## hydroxyl-covered monoclinic ZrO$_{2}$($\bar{1}$11) with a bridging OH density of 4.5 × 10¹⁴ cm⁻², O atom (in C9H17N2O3Zr; bonded to 2 O) of the adsorbed product of the step O-Zr(C5H5)(NMe2)2* + O3 → O-Zr(C5H5)(NMe2)(NMeCH2-OOOH)* (earlier: ZrCp(NMe2)3 binds at O-H and loses NMe2 as HNMe2), surface coverage 0.75 nm⁻²
PBEsol ΔSCF on r2SCAN+rVV10 geometries results
remark: not checked against measurements; the product may have lower forms; less sure, as electrons probably drifted into a level that the hole pulls down
O 1s XPS binding-energy shift relative to O bonded to 2 O in O$_{3}$ gas: -7.92 eV

## cubic Y$_{2}$O$_{3}$ (Ia$\bar{3}$), nearest-neighbor Zr$_{Y}$–Ge$_{Y}$ pair, charge -2, on the Y site with 6 O at 2.25 to 2.33 Å and the Y site with 6 O at 2.28 Å, atom: O with 1 Zr at 1.97 Å and 2 Y at 2.21 to 2.32 Å, 2.0 Å from the defect
HSE06 ΔSCF on r2SCAN geometries results
remark: such values missed their lab check
E$_{B}$(O 1s) − E$_{B}$(O 1s, perfect crystal): -0.96 eV

## A-La$_{2}$O$_{3}$, nearest-neighbor Y$_{La}$–Ge$_{La}$ pair, charge -3, atom: O with 4 La at 2.37 to 3.26 Å and 1 Y at 2.38 Å, 2.4 Å from the defect
r2SCAN ΔSCF results
remark: such values missed their lab check
O 1s core-level shift relative to the same site in the perfect crystal: -0.50 eV
O 1s XPS chemical shift vs. the mean of all oxygen sites in the defect-free crystal: -0.77 eV
initial-state contribution to the O 1s core-level shift relative to the same site in the perfect crystal: -0.61 eV
final-state term of the O 1s CLS (referenced to the equivalent site in the defect-free bulk): 0.11 eV

## GeO$_{2}$ on (001)-oriented Ge, O atom (bonded to 2 Ge at 1.75 to 1.78 Å with an angle of 135°; 3.6 Å from the defect's centre; 0.8 Å into the amorphous GeO2 from the interface) at a Ge dangling bond (backed by three Ge) (charge -1; 1.3 Å into the Ge from the interface) in a stack
HSE06 ΔSCF results
remark: atoms' shifts narrowly missed their lab check; one small model of the interface
O 1s binding energy shift relative to the average inside the defect-free amorphous GeO$_{2}$: -1.60 eV

## amorphous InGaZnO$_{4}$ with an amorphous SiO$_{2}$ overlayer, O atom (bonded to 2 Si at 1.79 to 1.91 Å and 1 In at 2.19 Å; 2.4 Å from the defect's centre; 0.4 Å into the amorphous SiO2 from the interface) at interstitial O (charge -2; 1.6 Å into the amorphous SiO2 from the interface) in a stack
HSE06 ΔSCF results
remark: atoms' shifts narrowly missed their lab check; one small model of the interface; includes a wider rearrangement of the stack; atoms move off their sites; includes this model's interface dipole
O 1s binding energy shift relative to the average inside the defect-free amorphous InGaZnO$_{4}$: -0.91 eV

## amorphous Al$_{2}$O$_{3}$ with 7.2 OH groups/nm², O atom (bonded to S) of intact adsorbed MeSO3H, surface coverage 0.90 nm⁻²
r2SCAN ΔSCF on r2SCAN+rVV10 geometries results
remark: not checked against measurements; one small patch, and a learned potential made the glass; the surface is metastable, as it has a lower form; at best metastable, as a reacted form is lower
core-level O 1s binding-energy shift (relative to O bonded to S in gaseous MeSO3H, 1.43 Å from its heavy neighbour): -0.78 eV
initial-state part of the O 1s shift (relative to O bonded to S in gaseous MeSO3H, 1.43 Å from its heavy neighbour): 0.11 eV
final-state (screening) part of the O 1s shift (relative to O bonded to S in gaseous MeSO3H, 1.43 Å from its heavy neighbour): -0.89 eV

## amorphous In$_{2}$O$_{3}$ with an amorphous HfO$_{2}$ overlayer, O atom (bonded to 1 H at 1.01 Å and 3 In at 2.18 to 2.28 Å; bonded to the added H; 3.8 Å into the amorphous In2O3 from the interface) at an In vacancy with added 3 H (charge 0; 3.4 Å into the amorphous In2O3 from the interface) in a stack
PBEsol ΔSCF on HSE06 geometries results
remark: atoms' shifts narrowly missed their lab check; one small model of the interface; includes a wider rearrangement of the stack
O 1s binding energy shift relative to the average inside the defect-free amorphous In$_{2}$O$_{3}$: 0.93 eV
O 1s binding energy shift due to initial-state effects, relative to the line averaged over the interior of the amorphous In$_{2}$O$_{3}$ before the defect is introduced: 0.31 eV
final-state term in ΔE$_{B}$(O 1s), taking the interior mean of the defect-free amorphous In$_{2}$O$_{3}$ as zero: 0.62 eV

## wurtzite BeO, nearest-neighbor H$_{i}$–B$_{Be}$ pair, charge -2, atom: O with 3 Be at 1.57 to 1.67 Å and 1 B at 1.59 Å, 1.6 Å from the defect
HSE06 ΔSCF on r2SCAN geometries results
remark: such values missed their lab check
E$_{B}$(O 1s) − E$_{B}$(O 1s, perfect crystal): -1.19 eV